Computed values

Formula; Space group; System; Method; Remark; Work function Φ [eV]; experimental value
In2SbBi; P4mm; sheet, 1 layer; rVV10; doubtful; 4.19; -
(11-20)-oriented trigonal CoPdNi surface; P3m1; 3.9 Å film; PBEsol; -; 4.70; -
(010)-oriented orthorhombic CoNiCu surface; Imm2; 5.3 Å film; PBEsol; -; 4.93; -
(100)-oriented MnP-type nickel monosilicide surface; Pnma; 5.1 Å film; PBEsol; -; 4.97; NiSi (Pnma): work function 4.82 eV
HfZrNbN3; P3m1; (11-20) surface, 6.3 Å film; r²SCAN; -; 2.92; -
(0001)-oriented rhombohedral Zr₃C₂ surface; R-3c; 5.4 Å film; vdW-DF-C09; -; 3.41; -
monoclinic PdNb₂S₆; C2/m; 2D sheet, 1 layer; vdW-DF-cx; -; 5.71; -
(110)-oriented tetragonal Fe₂CoNi surface; P4/mmm; 8.2 Å film; LDA; -; 4.84; -
(001)-oriented orthorhombic Nb₂CN surface; Pmmn; 12.5 Å film; PBE; -; 3.17; -
V3B4; Immm; (100) surface, 5.9 Å film; PBEsol; -; 4.67; -
CsAgF3; I4/mcm; (100) surface, 6.3 Å film; WC; -; 6.34; -
(100)-oriented rutile-type tungsten(IV) oxide surface; -; 7.5 Å film; PBEsol; -; 6.14; WO2 (P21/c): work function 4.95 eV